Computed values

Zr5Sb3S (No. 193)
functional: r2SCAN
density of states N(E) averaged over approximately E_F ± 0.4 eV: 0.526 states/eV per atom

samarium oxyfluoride (No. 62)
functional: r2SCAN
mean atomic volume: 13.3 Å^3/atom

palmierite-type strontium orthovanadate, Lu atom occupying a Sr lattice site (10-fold site), 1 in 6
functional: HSE06
remark: doubtful: it includes the strain energy of another functional's geometry
energy of substitution: 1.01 eV

W2Se3Te (No. 6), 2D sheet, 1 layer
functional: HSE12s
theoretical band gap: 0.31 eV

La2CeSn3Bi6 (No. 12)
functional: PET-OMat-S (machine-learned potential)
isotropic shear modulus μ (Hill approximation): 18.21 GPa
E_VRH: 49.01 GPa
maximum phonon frequency at Γ (simulation cell): 111.8 cm^-1
mixing enthalpy with respect to P4/mmm LaSnBi2 and P4/mmm CeSnBi2: -0.442 meV per atom
polycrystalline Poisson's ratio ν (Hill average): 0.345
polycrystalline P-wave velocity: 2.870 km/s

(100) CoAuCu4Sn6 surface (No. 12), 6.2 Å film
functional: HSE06
density of states N(E) averaged over approximately E_F ± 0.2 eV: 0.369 states/eV per atom

(10-10) Ti2Al surface (No. 189), 4.3 Å film
functional: PET-OMat-S (machine-learned potential)
surface energy γ: 1.59 J/m2

6H-BaRuO3 (P63/mmc), Se substituting for O (site 2 of 2), 1 in 18
functional: r²SCAN+D3(BJ)-ATM
energy of substitution: 4.31 eV